Computed values

compound & space group & system & theory & remark & result \\
\hline
Al$_4$P$_3$As & R3m & S-on-P substitution (S$_{\mathrm{P}}$) (site 2 of 3), 1 in every 12 substituted & PBE & doubtful & total spin moment m$_s$ of the cell 0.334 μB; largest local spin magnetic moment μ$_{spin}$ 0.008 μB \\
Ga$_2$AlAs$_3$ & P3m1 & Ge-on-As substitution (Ge$_{\mathrm{As}}$) (next to 3 Al and 1 Ga), 1 in every 12 substituted & PBE+D3(BJ) & doubtful: it includes the strain energy of another functional's geometry & energy of substitution 1.54 eV \\